DFT results

## gas-phase reaction TeH(vinyl) → TeH2 + C2H2
PBE0-D3(BJ) results
remark: not checked against measurements
enthalpy of activation at 298 K (one step): 251.6 kJ/mol
single-step entropy of activation, ΔS‡, at 298 K and 1 bar: 41 J/(mol K)

## the gas-phase reaction ZnMe(OMe) → ZnHMe + HCHO
CCSD(T)//PBE0-D3(BJ) results
remark: not checked against measurements
enthalpy of activation at 298 K (one step): 155.4 kJ/mol

## the gas-phase reaction cyclo[CHCHCHCHCHCHCHCH] → cyclo[CCHCHCCHCHCHCH] + H2
ωB97M-V//PBE0-D3(BJ) results
remark: this method missed its lab check on main-group barriers
activation enthalpy at 298 K (one step): 469.9 kJ/mol

## gas-phase abstraction SiH(N(CH3)2)3 + H → Si(N(CH3)2)3 + H2
PW6B95-D3(BJ)//ωB97X-D3(BJ) results
remark: the same calculation in ωB97M-V missed its lab check on activation energies; part of the path wasn't followed, so the barrier may be higher
doublet TS enthalpy relative to isolated reactants (T = 298 K): -1.6 kJ/mol

## gas-phase reaction CuEt → CuH + C2H4
ωB97M-V//PBE0-D3(BJ) results
remark: not checked against measurements
enthalpy of activation at 298 K (one step): 169.2 kJ/mol
single-step barrier height in Gibbs free energy at 298 K and 1 bar: 172 kJ/mol
single-step barrier height in Gibbs free energy at 500 K and 1 bar: 175 kJ/mol
single-step barrier height in Gibbs free energy at 700 K and 1 bar: 177 kJ/mol

## gas-phase reaction BiH2(OiPr) → BiH2(OH) + propene
r2SCAN-D4//PBE0-D3(BJ) results
remark: not checked against measurements
enthalpy of activation at 298 K (one step): 220.1 kJ/mol

## gas-phase abstraction Al(CH3CH(CH3)O)(CH3)2 + OH → Al(CH3CH(CH2)O)(CH3)2 + H2O
r2SCAN-D4//ωB97X-D3(BJ) results
remark: the same calculation in ωB97M-V missed its lab check on activation energies; the saddle lies below the separated products
doublet TS enthalpy relative to isolated reactants (T = 298 K): -130.9 kJ/mol

## the gas-phase silylation Ni(CH2CHCH2)2 + Si2H6 → Ni(CH2CHCH2)(SiH3) + SiH3CH2CHCH2
PW6B95-D3(BJ)//ωB97X-D3(BJ) results
remark: not checked against measurements; the saddle lies below the separated products
enthalpy of activation at 298 K (singlet pathway, from separated reactants): 16.9 kJ/mol

## oxidative addition Ru(CO)4(g) + SiH2Cl2(g) → Ru(SiH2Cl)Cl(CO)4(g)
PBE0-D3(BJ)//ωB97X-D3(BJ) results
remark: the same calculation in ωB97M-V missed its lab check on activation energies
enthalpy of activation at 298 K (singlet pathway, from separated reactants): -3.6 kJ/mol

## gas-phase reaction SiBr4 + H2S → SiBr3(SH) + HBr
ωB97M(2)//PBE0-D3(BJ) results
remark: not checked against measurements; the barrier from the reactants' complex may be much higher
enthalpy of activation at 298 K (one step, relative to separated reactants): 153.2 kJ/mol

## the gas-phase reaction Ir(hfac)(cod) + H2 → IrH(cod) + Hhfac, cod: 1,5-cyclooctadiene, hfac: hexafluoroacetylacetonato
ωB97M-V//PBE0-D3(BJ) results
remark: not checked against measurements; the saddle lies below the separated products; oxidative addition wasn't searched
enthalpy of activation at 298 K (one step, relative to separated reactants): 105.1 kJ/mol
Gibbs free energy of activation at 298 K and 1 bar (one step, relative to separated reactants): 137 kJ/mol
Gibbs free energy of activation at 500 K and 1 bar (one step, relative to separated reactants): 160 kJ/mol
Gibbs free energy of activation at 700 K and 1 bar (one step, relative to separated reactants): 185 kJ/mol

## gas-phase reaction GeH3Cl → GeH2 + HCl
PBE0-D3(BJ) results
remark: not checked against measurements; the saddle lies below the separated products
enthalpy of activation at 298 K (one step): 214.1 kJ/mol
single-step entropy of activation, ΔS‡, at 298 K and 1 bar: 16 J/(mol K)

## silylation channel of the gas-phase CuI + Si2H6 reaction leading to Cu(SiH3) + SiH3I
PW6B95-D3(BJ)//ωB97X-D3(BJ) results
remark: not checked against measurements; the saddle lies below the separated products
enthalpy of activation at 298 K (singlet pathway, from separated reactants): -8.6 kJ/mol

## gas-phase reaction Al(Me-amd)I2 → Al(CH3)I2 + CH3NCNCH3, Me-amd: N,N'-dimethylacetamidinate
optB88-vdW//PBE0-D3(BJ) results
remark: the same calculation in ωB97M-V missed its lab check on main-group barriers; the saddle lies below the separated products; a bond opens before this saddle, over an unknown barrier
activation enthalpy at 298 K (one step): 228.9 kJ/mol

## gas-phase oxidative addition Rh(C2H4)Cp + H2O → RhH(C2H4)Cp(OH)
PW6B95-D3(BJ)//ωB97X-D3(BJ) results
remark: the same calculation in ωB97M-V missed its lab check on activation energies
enthalpy of activation at 298 K (singlet pathway, from separated reactants): 37.2 kJ/mol

## gas-phase reaction Ru(EtCp)Et(CO)2 + H2 → Ru(EtCp)H(CO)2 + C2H6
CCSD(T)//PBE0-D3(BJ) results
remark: not checked against measurements; oxidative addition wasn't searched
enthalpy of activation at 298 K (one step, relative to separated reactants): 204.1 kJ/mol

## the gas-phase silylation ZnCl2 + SiH2Cl2 → Zn(SiHCl2)Cl + HCl
PBE0-D3(BJ)//ωB97X-D3(BJ) results
remark: not checked against measurements
enthalpy of activation at 298 K (singlet pathway, from separated reactants): 146.9 kJ/mol

## gas-phase reaction AlBr3 + H2O → AlBr2(OH) + HBr
r2SCAN-D4//PBE0-D3(BJ) results
remark: not checked against measurements; the saddle lies below the separated products; the reactants first form a complex; the barrier from the reactants' complex may be much higher
enthalpy of activation at 298 K (one step, relative to separated reactants): -17.1 kJ/mol

## homogeneous gas reaction in which MoO2Cl2 and SiH2I2 swap ligands to yield MoO2ClI and SiH2ClI
CCSD(T)//ωB97X-D3(BJ) results
remark: not checked against measurements; its basis overbinds saddles with such heavy atoms, so the barrier is probably too low
enthalpy of activation at 298 K (singlet pathway, from separated reactants): 83.9 kJ/mol

## the gas-phase oxidative addition MoBr4 + NH3 → MoH(NH2)Br4
CCSD(T)//ωB97X-D3(BJ) results
remark: the same calculation in ωB97M-V missed its lab check on activation energies; its basis overbinds saddles with such heavy atoms, so the barrier is probably too low
enthalpy of activation at 298 K (singlet pathway, from separated reactants): 140.2 kJ/mol

## gas-phase reaction Zr(NHMe)(OMe)3 → ZrH(OMe)3 + HN=CH2
ωB97M-V//PBE0-D3(BJ) results
remark: not checked against measurements; the saddle lies below the separated products
enthalpy of activation at 298 K (one step): 169.0 kJ/mol
single-step barrier height in Gibbs free energy at 298 K and 1 bar: 176 kJ/mol
single-step barrier height in Gibbs free energy at 500 K and 1 bar: 178 kJ/mol
single-step barrier height in Gibbs free energy at 700 K and 1 bar: 181 kJ/mol

## silylation channel of the gas-phase MoF6 + Si2H6 reaction leading to Mo(SiH3)F5 + SiH3F
PW6B95-D3(BJ)//ωB97X-D3(BJ) results
remark: not checked against measurements
enthalpy of activation at 298 K (singlet pathway, from separated reactants): 143.5 kJ/mol

## gas-phase reaction Ni(acac)2 + HF → NiF(acac) + Hacac, acac: acetylacetonato
PBE0-D3(BJ) results
remark: not checked against measurements; the saddle lies below the separated products; a ground state's spin is unsure; the products need a change of spin; the barrier from the reactants' complex may be much higher
enthalpy of activation at 298 K (one step, relative to separated reactants): 28.9 kJ/mol
activation entropy ΔS‡ at 298 K and 1 bar, elementary step, referenced to the isolated reactants: -127 J/(mol K)

## gas-phase reaction MoOCl4 + HOSiH2OSiH2OH → MoO(OSiH2OSiH2OH)Cl3 + HCl, path: proton relay through the neighboring OH; second reactant: a molecular model of a pair of neighbouring silanols; surface modeled: silica
r2SCAN-D4//ωB97X-D3(BJ) results
remark: not checked against measurements; the direct proton transfer may be lower
enthalpy of activation at 298 K (singlet pathway, from separated reactants): -7.0 kJ/mol

## gas-phase reaction NH2CH2CH2NH2 → CH2CHNH2 + NH3
r2SCAN-D4//PBE0-D3(BJ) results
remark: the same calculation in ωB97M-V missed its lab check on main-group barriers
activation enthalpy at 298 K (one step): 286.2 kJ/mol

## the gas-phase reaction RuO4 + SiH(OSiH3)3 → RuH(O)3(OSi(OSiH3)3), second reactant: a molecular model of a hydride; surface modeled: silica
PW6B95-D3(BJ)//ωB97X-D3(BJ) results
remark: not checked against measurements
enthalpy of activation at 298 K (singlet pathway, from separated reactants): 117.8 kJ/mol

## the gas-phase reaction Zr(nBu)(NMe2)3 → ZrH(NMe2)3 + C4H8, C4H8: 1-butene
ωB97M(2)//PBE0-D3(BJ) results
remark: not checked against measurements
enthalpy of activation at 298 K (one step): 127.5 kJ/mol

## gas-phase reaction Ti(NHMe)(NMe2)3 → TiH(NMe2)3 + HN=CH2
ωB97M(2)//PBE0-D3(BJ) results
remark: not checked against measurements
enthalpy of activation at 298 K (one step): 202.9 kJ/mol

## the gas-phase reaction Si(CH3)3(N(C(CH3)(NCH(CH3)2))(CH(CH3)2)) → CH3CH(CH3)NC(CH3)NC(CH3)CH3 + SiH(CH3)3
ωB97M(2)//PBE0-D3(BJ) results
remark: the same calculation in ωB97M-V missed its lab check on main-group barriers
activation enthalpy at 298 K (one step): 240.1 kJ/mol

## gas-phase reaction NiBr2 + NH3 → NiBr(NH2) + HBr
r2SCAN-D4//PBE0-D3(BJ) results
remark: not checked against measurements; the saddle lies below the separated products; the barrier from the reactants' complex may be much higher
enthalpy of activation at 298 K (one step, relative to separated reactants): 74.7 kJ/mol

## the gas-phase reaction ZrCp2(NMe2)2 → ZrCp2H(NMe2) + MeN=CH2
CCSD(T)//PBE0-D3(BJ) results
remark: not checked against measurements
enthalpy of activation at 298 K (one step): 199.0 kJ/mol

## vapor-phase abstraction reaction of TaF5 with hydrogen atoms producing TaF4 and HF
PW6B95-D3(BJ)//ωB97X-D3(BJ) results
remark: the same calculation in ωB97M-V missed its lab check on activation energies; strong spin-orbit coupling is left out
doublet TS enthalpy relative to isolated reactants (T = 298 K): 65.3 kJ/mol